Calculated properties

Task: estimate the r2SCAN result for Rh₂ThB₂C in I4/mmm, #139.
Answer: mean atomic volume 12.7 Å^3/atom

Q: What does r2SCAN give for TaTi₂C₂ in P6₃/mmc, #194?
A: The mean atomic volume is 12.4 Å^3/atom.